DFT results

| formula | symmetry | system | functional | result |
|---|---|---|---|---|
| L12 YPt3 | Pm-3m | - | r2SCAN meta-GGA | crystal density 16.28 g/cm³; cohesive energy (E_coh) 6.35 eV atom⁻¹; DOS at the Fermi level 0.719 per eV per atom |
| AlSiS4 | I-4 | - | r2SCAN meta-GGA | crystal density 2.27 g/cm³; energy relative to the most stable decomposition products 198 meV per atom; cohesive energy (E_coh) 4.05 eV atom⁻¹; DOS at the Fermi level 0.52 per eV per atom |
| langasite-type La3Ga5ZrO14 | - | - | r2SCAN meta-GGA | crystal density 5.82 g/cm³; energy relative to the most stable decomposition products 4 meV per atom; cohesive energy (E_coh) 5.98 eV atom⁻¹ |
| orthorhombic La2CeO5 | Imm2 | spin-unpolarized | r2SCAN meta-GGA | crystal density 6.16 g/cm³; cohesive energy (E_coh) 6.93 eV atom⁻¹ |
| orthorhombic Li5O(OH)3 | Ama2 | - | r2SCAN meta-GGA | crystal density 1.80 g/cm³; energy relative to the most stable decomposition products 32 meV per atom; cohesive energy (E_coh) 3.88 eV atom⁻¹ |
| NaTbW2O8 | P1 | - | r2SCAN meta-GGA | crystal density 7.41 g/cm³; energy relative to the most stable decomposition products 7 meV per atom |
| trigonal Nd2UO6 | P-3m1 | - | r2SCAN meta-GGA | crystal density 8.27 g/cm³; energy relative to the most stable decomposition products -53 meV per atom |
| monoclinic NaBeSnF7 | P21/c | - | r2SCAN+rVV10 | crystal density 2.89 g/cm³; cohesive energy (E_coh) 4.49 eV atom⁻¹ |